r²SCAN gives Ru2O3F3 (space group #148) a mean on site force constant (Ru) of 530 N/m, a mean on site force constant (O) of 236 N/m and a mean on site force constant (F) of 119 N/m. r²SCAN+U+rVV10 predicts that Al2TiBr8 (space group #58) has a mean on site force constant (Al) of 207 N/m, a mean on site force constant (Ti) of 106 N/m and a mean on site force constant (Br) of 84 N/m. r²SCAN+rVV10 predicts that C7H5CuN3O2 (space group #62) has a mean on site force constant (Cu) of 214 N/m, a mean on site force constant (C) of 796 N/m, a mean on site force constant (O) of 434 N/m, a mean on site force constant (N) of 693 N/m and a mean on site force constant (H) of 231 N/m. r²SCAN predicts that NdCrGe3 (space group #194) has a mean on site force constant (Nd) of 87 N/m, a mean on site force constant (Cr) of 130 N/m and a mean on site force constant (Ge) of 124 N/m. r²SCAN gives B2 TiRu (space group Pm-3m) a mean on site force constant (Ti) of 183 N/m and a mean on site force constant (Ru) of 224 N/m. r²SCAN predicts that Ru2Si3 (space group Pbcn) has a mean on site force constant (Ru) of 335 N/m and a mean on site force constant (Si) of 189 N/m. r²SCAN predicts that SrGeN2 (space group C2/c) has a mean on site force constant (Sr) of 112 N/m, a mean on site force constant (Ge) of 417 N/m and a mean on site force constant (N) of 241 N/m. r²SCAN+rVV10 predicts that Ba3ThSe7 (space group #44) has a mean on site force constant (Ba) of 70 N/m, a mean on site force constant (Th) of 162 N/m and a mean on site force constant (Se) of 90 N/m. r²SCAN gives CuZn2F6 (space group #14) a mean on site force constant (Cu) of 244 N/m, a mean on site force constant (Zn) of 171 N/m and a mean on site force constant (F) of 113 N/m. r²SCAN predicts that LaCuS2 (space group P21/c) has a mean on site force constant (La) of 123 N/m, a mean on site force constant (Cu) of 51 N/m and a mean on site force constant (S) of 106 N/m. r²SCAN+U gives β-CrAsO4 a mean on site force constant (Cr) of 354 N/m, a mean on site force constant (As) of 741 N/m and a mean on site force constant (O) of 289 N/m. r²SCAN+U gives perovskite NdMnO3 a mean on site force constant (Nd) of 204 N/m, a mean on site force constant (Mn) of 318 N/m and a mean on site force constant (O) of 163 N/m.